Simulation summary

Compound	System	Method	Remark	Conduction band edge E$_{c}$ of PtS$_{2}$ with respect to the vacuum level beneath the polar layer [eV]
single-layer PtS$_{2}$ stacked on polar single-layer CuBiP$_{2}$S$_{6}$	polar layer strained into a √3×√3 on 1×1 coincidence cell at 30° rotation, its side without copper facing PtS$_{2}$ and its dipole pointing the opposite way	rev-vdW-DF2	not checked against measurements	-4.333